Computed values

We ran RPBE on diffusion of the Sc self-interstitial along the coincidence interface of Al3Sc(111) with N-terminated wurtzite AlN(000-1) (4:13 lattice match, 13.9° rotation, strains of 3.2% and 3.2% in AlN) (remark: the same calculation in r2SCAN missed its lab check; an idealized interface; the defect's lowest form includes an antisite, and might come apart; a path might leave an antisite behind; may depend on the cell's width) and found that its diffusion barrier along [10-1] is 2.54 eV, its diffusion barrier along [-12-1] is 2.54 eV, its minimum migration barrier over directions, relative to the bulk value is 1.75 eV and its migration barrier in the easiest direction minus the bulk's, plus the segregation energy is -1.93 eV.

We ran optB86b-vdW on r²SCAN geometries on interstitial beryllium (Be_i) diffusion in cubic Nb (Im-3m) (remark: not checked against measurements; activation energies built on it missed their lab check) and found that its barrier to long-range 3D migration is 0.25 eV.